DFT results

compound & system & functional & remark & barrier height for polarization switching [meV per formula unit] \\
\hline
w-GaN:Y with Y at 16.7% of cation sites & (0001)-oriented film at +2% epitaxial strain, biaxial, one Ga$_{40}$Y$_{8}$N$_{48}$ special quasirandom structure, uniform switching through the hexagonal layered (h-BN-type) phase & HSE06 on r2SCAN+rVV10 geometries & not checked against measurements & 365.7 \\